Formula; Space group; Case; Functional; Result
KMgP; P4/nmm; (103) surface, ending in KP over Mg; DFT-r2SCAN; surface formation energy 0.5 J m⁻²
CaTeO3; Pca2_1; -; DFT-HSE06; calculated Eg (monolayer) 5.25 eV
GaAs; F-43m; Ar migration by the interstitial mechanism, zinc-blende, charge 0; DFT-r2SCAN; 3D migration energy barrier Em 1.03 eV
AuSn3Se2; I4/mmm; (110) surface plane, terminated by AuSn3Se2 over AuSn3Se2; r2SCAN+rVV10; surface formation energy 0.4 J m⁻²